Calculated properties

According to PBEsol on HSE06 geometries, the C$_{\mathrm{O}}$-Zr$_{\mathrm{Hf}}$ associate in o-hafnium oxide (Pca2$_1$, no. 29) (charge -1, spin 1/2, on the O site with 4 Hf at a mean 2.18 Å, about C1 symmetry, nucleus: O with 3 Hf at 2.02 to 2.16 Å, 2.84 Å from the atom with the most spin) (remark: this charge is never the stable one; the electron may be partly the host's own) has a ¹⁷O isotropic hyperfine coupling constant of -5.51 MHz, an anisotropic ¹⁷O hyperfine coupling constant b (A∥ = a + 2b) of -3.28 MHz, a ¹⁷O quadrupolar coupling constant C$_Q$ of 1.44 MHz and a Voronoi atomic spin population ρ of 0.020 electrons.
According to PBEsol on HSE06 geometries, the Ca$_{\mathrm{Zr}}$-Ta$_{\mathrm{Zr}}$ associate in monoclinic zirconia (P2$_1$/c, no. 14) (charge -2, spin 1/2, about C1 symmetry, nucleus: O with 1 Zr at 1.98 Å, 1 Ta at 2.00 Å and 1 Ca at 2.35 Å, 2.0 Å from the atom with the most spin) has a ¹⁷O isotropic hyperfine coupling constant of 4.97 MHz, an anisotropic ¹⁷O hyperfine coupling constant b (A∥ = a + 2b) of -1.49 MHz and a Voronoi atomic spin population ρ of 0.030 electrons.
At the PBEsol on HSE06 geometries level, Ge on Al's site next to Si on Al's site in alpha-Al2O3 (R-3c) (charge +1, spin 1/2, about C1 symmetry, nucleus: O with 3 Al at 1.85 to 1.95 Å and 1 Ge at 2.14 Å, 2.14 Å from the atom with the most spin) (remark: this charge is never the stable one) shows a ¹⁷O isotropic hyperfine coupling constant of -57.7 MHz, an anisotropic ¹⁷O hyperfine coupling constant b (A∥ = a + 2b) of -11.4 MHz, a ¹⁷O quadrupolar coupling constant C$_Q$ of 2.07 MHz and a Voronoi atomic spin population ρ of 0.074 electrons.
At the r²SCAN on HSE06 geometries level, Fe$_{\mathrm{Hf}}$ in ordered Hf$_{0.5}$Zr$_{0.5}$O$_2$ (Pc, no. 7) (polar orthorhombic phase, Hf and Zr in alternate (001) planes, charge +1, spin 5/2, about C1 symmetry, nucleus: O with 1 Fe at 2.07 Å, 1 Hf at 2.09 Å and 2 Zr at 2.11 to 2.25 Å, 2.07 Å from the atom with the most spin) (remark: a lower, rearranged state exists; in a test radical the isotropic part was over 25% off the all-electron value) shows a ¹⁷O isotropic hyperfine coupling constant of -13.2 MHz and an anisotropic ¹⁷O hyperfine coupling constant b (A∥ = a + 2b) of -4.45 MHz.
At the DD-PBE0 on HSE06 geometries level, Ga on Mg's site next to Sc on Mg's site in MgO (Fm-3m) (charge -1, spin 1/2, about C2v symmetry, nucleus: O with 5 Mg at 2.07 to 2.12 Å and 1 Sc at 2.32 Å, 2.32 Å from the atom with the most spin, mean of 2 alike) shows a ¹⁷O isotropic hyperfine coupling constant of 1.08 MHz, an anisotropic ¹⁷O hyperfine coupling constant b (A∥ = a + 2b) of -0.85 MHz, a ¹⁷O quadrupolar coupling constant C$_Q$ of 0.37 MHz and a Voronoi atomic spin population ρ of 0.010 electrons.
At the HSE06 level, N on O's site next to Zr on Si's site in α-quartz SiO2 (P3221) (charge +2, spin 1/2, about C1 symmetry, nucleus: O with 2 Si at 1.58 to 1.64 Å, 2.75 Å from the atom with the most spin) shows a ¹⁷O isotropic hyperfine coupling constant of -4.61 MHz, an anisotropic ¹⁷O hyperfine coupling constant b (A∥ = a + 2b) of -4.07 MHz, a ¹⁷O quadrupolar coupling constant C$_Q$ of -5.39 MHz, an electric field gradient asymmetry parameter of 0.09, a Voronoi atomic spin population ρ of 0.021 electrons and a site-projected net spin of s character (PAW sphere) of 0.001 electrons.